r2SCAN gives the (332) surface of CuAl2-type Ta2Ni (space group I4/mcm) (no spin) a work function φ of 4.32 eV. HSE06, on the structure from r2SCAN+U, of the electrons alone, at long wavelengths predicts that LiTiVO4 (space group P4_3, No. 78) has a refractive index from the HSE06 hybrid functional of 2.126 and a HSE06 birefringence of 0.028.